Calculated properties

Calculations on gamma-molybdenum monocarbide [#187] with r2SCAN meta-GGA yield a shear modulus of 254 GPa and a Young's modulus of 618 GPa. Calculations on Zr5Ru19P12 [#189] with r2SCAN meta-GGA yield a shear modulus of 93 GPa and a Young's modulus of 249 GPa. With r2SCAN+U, we obtain for alpha-strontium pyrovanadate a shear modulus of 25 GPa and a Young's modulus of 67 GPa. Calculations on wurtzite-stannite copper zinc silicon sulfide with r2SCAN+rVV10 yield a shear modulus of 38 GPa and a Young's modulus of 100 GPa. Calculations on Ti5S2 [#15] with r2SCAN meta-GGA yield a shear modulus of 60 GPa and a Young's modulus of 158 GPa. With r2SCAN meta-GGA, we obtain for defect chalcopyrite ZnGa2Se4 [I-4] a shear modulus of 27.7 GPa and a Young's modulus of 68.7 GPa. Calculations on RbZnCl3 [#36] with r2SCAN+rVV10 yield a shear modulus of 7 GPa and a Young's modulus of 17 GPa. Calculations on MnIr4 [#87] with GGA-PBEsol yield a shear modulus of 207 GPa and a Young's modulus of 513 GPa. Calculations on ZnCoFe4O8 [#216] with r2SCAN+U yield a shear modulus of 74 GPa and a Young's modulus of 195 GPa. Experiment gives Co0.5Zn0.5Fe2O4 (alloy, Fd-3m) a Young's modulus of 164 GPa (polycrystal, sintered, measured density 5.19 g/cm3). With r2SCAN meta-GGA, we obtain for Th5Si6 [Cmmm] a shear modulus of 45 GPa and a Young's modulus of 117 GPa. With r2SCAN meta-GGA, we obtain for Ag3MoO3F3 [R3] a shear modulus of 11 GPa and a Young's modulus of 31 GPa. With r2SCAN meta-GGA, we obtain for NaCaAsO4 [#62] a shear modulus of 36 GPa and a Young's modulus of 92 GPa.